[DFT-r2SCAN] hexagonal AuTi4N2S (P-6m2): Vzz(N) = -0.08 ×10²¹ V/m², EFG asymmetry parameter η at the N site = 0.00, unsigned quadrupole coupling constant (QCC) of N = 0.040 MHz, position of the highest-frequency peak in the nitrogen NQR spectrum = 0.030 MHz, Vzz(S) = 3.34 ×10²¹ V/m², EFG asymmetry parameter η at the S site = 0.00
[DFT-r2SCAN] monoclinic V5Cr5Ge6 (Cm): occupation n_4p per Ge atom = 3.1, mean energy of the filled germanium 4p states measured from the Fermi level = -3.93 eV
[DFT-r2SCAN] orthorhombic Nb2Ru3Zn (Cmmm): mean Bader charge on niobium atoms = 1.29 e, mean Bader charge on ruthenium atoms = -0.93 e, mean Bader charge on zinc atoms = 0.23 e
[DFT-r2SCAN] Cr2RuPt9 (P4/mmm): occupation n_3d per Cr atom = 4.9, mean energy of the filled chromium 3d states measured from the Fermi level = -2.11 eV, occupation n_4d per Ru atom = 7.1, mean energy of the filled ruthenium 4d states measured from the Fermi level = -2.98 eV, occupation n_5d per Pt atom = 8.9, mean energy of the filled platinum 5d states measured from the Fermi level = -3.70 eV
[r2SCAN+rVV10] orthorhombic KTlAsSe3 (Pmmn): minimum arsenic–selenium bond distance d_min = 2.34 Å, minimum thallium–selenium bond distance d_min = 3.27 Å, minimum potassium–selenium bond distance d_min = 3.35 Å
[DFT-r2SCAN] monoclinic HfZr4N (C2/c): mean Bader charge on hafnium atoms = -0.65 e, mean Bader charge on zirconium atoms = 0.65 e, mean Bader charge on nitrogen atoms = -1.96 e
[r2SCAN+rVV10 shifted to the HSE06 gap] triclinic C16H20Mo6N6NiO22 (P-1): n (λ = 589 nm, E at 34° to a) = 1.90, real part of the refractive index at 589 nm with the electric field 45° off the b axis = 2.13, n (λ = 589 nm, E at 21° to c) = 2.22
[r2SCAN shifted to the HSE06 gap] rhombohedral VFe4AlSi2 (R-3m): n∞ = 4.59, high-frequency dielectric constant = 21.1, n(589 nm) = 6.27, long-wavelength refractive-index anisotropy = 0.020, Δn(589 nm) = 0.040, threshold energy for direct absorption of 1 per micrometer = 1.71 eV
[DFT-r2SCAN] BaPd3As (P4/nmm): occupation n_5p per Ba atom = 6.0, mean energy of the filled barium 5p states measured from the Fermi level = -13.15 eV, occupation n_4d per Pd atom = 9.4, mean energy of the filled palladium 4d states measured from the Fermi level = -2.62 eV, occupation n_4s per As atom = 1.6, mean energy of the filled arsenic 4s states measured from the Fermi level = -11.53 eV
[DFT-r2SCAN] La2AgSi3 (Fmmm): interband ε2 at 0.5 eV = 47, interband ε2 at 0.75 eV = 24, interband ε2 at 1 eV = 22, interband ε2 at 1.25 eV = 22, interband ε2 at 1.5 eV = 22, interband ε2 at 2 eV = 19
[DFT-r2SCAN] LaNb6Sn5 (R-3m): C_abs/V of a small sphere in water (400–700 nm) = 12 μm²/μm³, C_abs/V of a small sphere in water (700–1350 nm) = 4.9 μm²/μm³
[r2SCAN+rVV10] C6H24B2CrN2 (C2/c): mean Bader charge on nitrogen atoms = -1.12 e, mean Bader charge on hydrogen atoms = -0.18 e, mean Bader charge on chromium atoms = 1.32 e, mean Bader charge on boron atoms = 1.78 e, mean Bader charge on carbon atoms = 0.27 e
[DFT-r2SCAN] hexagonal Ti6FeGa2 (P-62m): interband ε2 at 0.5 eV = 62, interband ε2 at 0.75 eV = 38, interband ε2 at 1 eV = 29, interband ε2 at 1.25 eV = 25, interband ε2 at 1.5 eV = 24, interband ε2 at 2 eV = 20
[DFT-r2SCAN] monoclinic Hf3Cu4Ga2 (C2/m): mean Bader charge on hafnium atoms = 1.53 e, mean Bader charge on copper atoms = -0.77 e, mean Bader charge on gallium atoms = -0.75 e
[r2SCAN+U] monoclinic Na2Cu2TeO6 (C2/m): unsigned quadrupole coupling constant (QCC) of Cu = 79.4 MHz, position of the highest-frequency peak in the copper NQR spectrum = 39.9 MHz, Vzz(Te) = 9.39 ×10²¹ V/m², EFG asymmetry parameter η at the Te site = 0.68
[DFT-r2SCAN] Y2RuGa2 (C2/m): stiffness matrix element C44 = 50.7 GPa, stiffness matrix element C55 = 34.6 GPa, stiffness matrix element C66 = 44.5 GPa, stiffness matrix element C15 = -11.9 GPa, stiffness matrix element C25 = 10.6 GPa, stiffness matrix element C35 = -1.8 GPa
[r2SCAN+rVV10] orthorhombic La3HfSe6 (Pnnm): mean atoms-in-molecules (AIM) basin volume for La = 21.6 Å^3, mean atoms-in-molecules (AIM) basin volume for Hf = 13.9 Å^3, mean atoms-in-molecules (AIM) basin volume for Se = 30.4 Å^3
[DFT-r2SCAN] rhombohedral Rh2Se3 (R-3c): ωp = 0.40 eV, rms band velocity at the Fermi level = 1.76 ×10⁵ m/s, resistivity–mean free path product (ρλ) = 581 ×10⁻¹⁶ Ω m², minimum plasma frequency = 0.40 eV, largest principal plasma frequency = 0.41 eV, resistivity × MFP along the best axis = 577 ×10⁻¹⁶ Ω m²
[DFT-r2SCAN] BaPt3Si (P4mm): free-carrier plasma energy without interband screening = 3.37 eV, plasmonic quality factor −ε1/ε2 at 633 nm = 0.02, solar absorptance of an opaque sample = 44 %, daylight transmission at 10 nm thickness = 24 %, average interband contribution to Im(ε) in the 800–2500 nm range = 33
[r2SCAN+rVV10] orthorhombic Ag3HfCl8 (C222): minimum hafnium–chlorine bond distance d_min = 2.45 Å, minimum silver–chlorine bond distance d_min = 2.52 Å
[r2SCAN+rVV10] triclinic Cs4PdP2S8 (P-1): bulk/shear modulus ratio = 1.88, longitudinal sound velocity = 2.79 km s⁻¹, speed of sound (transverse waves) = 1.56 km s⁻¹, vm = 1.73 km s⁻¹, θ_Debye = 166 K, minimum phonon thermal conductivity = 0.34 W/m-K
[r2SCAN+U] NaCaCeBr6 (P-31c): energy above the convex hull = 19 meV atom⁻¹, crystal density = 3.66 g/cc
[r2SCAN+U+rVV10] trigonal ordered MnI1.5Br0.5 (P3m1): energy above the convex hull = 12 meV atom⁻¹, crystal density = 4.91 g/cc, E_form (SOC) = -0.924 eV per atom
[DFT-r2SCAN] orthorhombic Mo3Rh3Pt2 (Pmmm): interband ε2 at 0.5 eV = 134, interband ε2 at 0.75 eV = 118, interband ε2 at 1 eV = 83, interband ε2 at 1.25 eV = 61, interband ε2 at 1.5 eV = 56, interband ε2 at 2 eV = 44